[r2SCAN-D4//ωB97X-D3(BJ)] gaseous MnCp(CO)(PH3), name: carbonyl(cyclopentadienyl)(phosphine)manganese (remark: not checked against measurements): vertical detachment energy of the anion = 1.11 eV